amorphous In-Zn oxide (In:Zn = 1:5), Zn atom (neighbours O at 1.96, 2.00 and 2.04 Å; H at 1.59 Å; nearest metal Zn at 2.72 Å; 1.59 Å from the defect) at an O vacancy with one H 3.5 Å away (charge -1; as H on metal; the missing O was bonded to 1 In and 3 Zn; the metals nearest to the vacant site are In at 1.6 Å, Zn at 1.9 Å, Zn at 2.6 Å, Zn at 2.6 Å and Zn at 3.0 Å) by LAK on r2SCAN geometries (remark: such values missed their lab check; a learned potential made the glass; metals trap two of the electrons, and in HSE06 such forms are almost never as stable as charge +1; includes a lasting rearrangement of the glass) => C_Q (e²qQ/h) of ⁶⁷Zn 24.4 MHz, electric-field-gradient (EFG) asymmetry η 0.75
amorphous oxide of Ga and Zn in the atomic ratio 1:5, O atom (of a hydroxyl; neighbours Zn at 2.01 Å (which has 4 O), Zn at 2.06 Å (4 O), Zn at 2.10 Å (4 O); H at 0.968 Å; 0.97 Å from the defect) at interstitial H (charge +1; as a hydroxyl; nearest metals Zn at 2.6 Å, Zn at 2.6 Å, Zn at 2.7 Å, Zn at 3.1 Å and Ga at 3.4 Å) by HSE06 ΔSCF on r2SCAN geometries (remark: a learned potential made the glass; includes a lasting rearrangement of the glass; without the cell's charged background, about 0.2 eV higher per unit of positive charge) => O 1s chemical shift in binding energy, referenced to the average of all O sites in the defect-free film 1.64 eV
dissociation of adsorbed CH3CH2CH2 into adsorbed CH3CHCH2 and H on Pt(111) by harmonic transition-state theory on rev-vdW-DF2 (remark: this method missed its lab check on barriers) => log10 k_f(200 °C) in s⁻¹ 7.7, log10 k_f(300 °C) in s⁻¹ 8.6, log10 k_f(400 °C) in s⁻¹ 9.3, 300 °C reverse rate constant per site at unit coverages, log10(k/s⁻¹) 4.9
pentatitanium trisilicide (space group P6_3/mcm), N bound to the Si vacancy, N adjacent to 4 Ti by r2SCAN => Bader charge on N -1.74 e, Bader atomic volume of nitrogen 14.7 Å³
zirconium silicate (space group I4_1/amd), nitrogen dopant on an oxygen site, charge +3, spin 1, about C1 symmetry, nucleus: Zr with 8 O at 2.02 to 2.71 Å, 3.68 Å from the atom with the most spin by HSE06 (remark: this charge is never the stable one; a lower, rearranged state exists) => ⁹¹Zr quadrupole coupling constant C_Q -50.8 MHz, EFG asymmetry (V_xx − V_yy)/V_zz 0.25, net spin within the atom's Voronoi cell 0.006 electrons, site-projected net spin of p character (PAW sphere) 0.001 electrons, d-projected spin magnetization within the atom's PAW sphere 0.003 electrons
a proton bound to O at the head-to-tail 90° domain wall on (011) in polar orthorhombic (Pca21) Hf0.5Zr0.5O2, a twin that exchanges b and c, by the operation (a,c,b), cations ordered in planes that alternate along a, charge +1, defect at (0.25, 0.75, 0.75) of the non-polar parent's cell, 3-fold O site, one defect per 75 Å² of wall, wall moving with oxygen staying in its cation tetrahedron by r2SCAN+rVV10 (remark: not checked against measurements; the periodic cell distorts the wall's potential step; the wall slides freely from some places; uncorrected for its images' field, which can attract the wall) => overall energy barrier for the domain wall to pass the defect, easier direction 0.434 eV, highest overall energy barrier for domain-wall motion past the defect in the harder direction 0.652 eV
bare tetragonal SrTiO3(001), TiO2-ended, ordered monolayer of the phosphonic acid C12H27O3P (R-PO(OH)2 → RPO3H* + H*, R = dodecyl, H* on a surface anion) by optB88-vdW on rev-vdW-DF2 geometries (remark: not checked against measurements; a small difference, which magnifies errors) => differential reaction energy per molecule from 2.20 to 3.30 molecules/nm² (negative = favorable) -5.2 eV
otherwise Cl-passivated Si(001)-(2 × 1) surface, reaction B(CH3)3(g) → B(CH3)2* + CH3* (dissociative adsorption) at the two atoms of one dimer (bare Si and bare Si), calculated in a cell of 2.36 square nanometers by r2SCAN+rVV10 (remark: its k-points omit Γ, so the gap may be too wide) => E_HOMO − E_vac of the slab before the reaction step -6.06 eV, slab LUMO energy relative to vacuum before the reaction step -4.90 eV
porous carbon-doped oxide (SiCOH) with a methyl-to-silicon ratio of 2:3 (Si27C18O45H54 supercell), reaction Si-CH3 + CH3OH → Si-OCH3 + CH4 of one molecule with one Si-CH3 bond, attack on Si bonded to 3 O and 1 C, cleaving one typical 1.84 Å bond to C that carries 3 H and 1 Si, at 109°, 111° and 112° to that bond by r2SCAN+rVV10 (remark: this method missed its lab check on reaction energies; the glass is a bond-switching model) => overall reaction energy from the separated molecule and glass to the reacted glass and gaseous by-product (negative if exothermic) -1.26 eV
reaction Co(acac)3* → Co(CH3C(O)CHC(CH2)O)(acac)2* + H* on Co/Si-terminated CoSi(100) precovered with 14.1 Si per nm², 1.56 nm² cell, acac: acetylacetonate by rev-vdW-DF2 (remark: the surface itself rearranges) => d(C–H) at the transition state for the bond being cleaved 1.54 Å, magnitude of the imaginary vibrational wavenumber at the saddle point, slab kept rigid 876 cm⁻¹, net charge on the adsorbate at the saddle point (Bader partitioning) -1.39 e, ZPE correction to the forward barrier -0.20 eV
amorphous In-Ga-Zn-O (In:Ga:Zn = 3:2:1), O atom (bonded to 3 In and 1 Ga; 3.44 Å from the defect) at interstitial H (charge +1; as a hydroxyl; nearest metals Zn at 2.4 Å, In at 2.6 Å, Zn at 2.8 Å, Ga at 3.2 Å and Ga at 3.4 Å) by r2SCAN (remark: not checked against measurements; a learned potential made the glass; without the cell's charged background, about 0.2 eV higher per unit of positive charge; with the core hole its sign may differ) => initial-state O 1s core-level binding energy shift relative to the O average in the defect-free film 0.50 eV, change in the atom's initial-state O 1s binding energy on introducing the defect -0.04 eV
dissociation of adsorbed CH3CH2OH into adsorbed CH3CHOH and H on CH2CHCH2-precovered Ru(0001) (2.9 CH2CHCH2 per nm²), 1.02 nm² of surface per periodic cell by RPBE//rev-vdW-DF2 => reverse barrier height, E_b,rev, from products at infinite separation on the surface 0.78 eV